Task: estimate the r2SCAN on PBEsol geometries result for Hf on Mo's site at the 1/2⟨111⟩ edge dislocation in Mo [Im-3m] (Burgers vector 1/2⟨111⟩, line along ⟨112⟩, glide plane (110), one defect per 7.7 Å of line) (remark: this method missed its lab check in other metals).
Answer: defect–dislocation binding energy, positive for attraction 0.83 eV